{"formula": "a stack of monoclinic HfO2(010) between TiN(001) electrodes with 3.7 more O per nm²", "case": "interface 2", "xc": "DFT (r2SCAN)", "remark": "one small model of the interface; the same calculation in HSE06 failed its lab check on electron barriers", "EF − E_VBM of the oxide [eV]": 2.87}
{"formula": "stack of monoclinic HfO2(010) between W(110) electrodes", "case": "interface 1", "xc": "DFT (r2SCAN)", "remark": "one small model of the interface; the same calculation in HSE06 failed its lab check on electron barriers", "EF − E_VBM of the oxide [eV]": 3.54}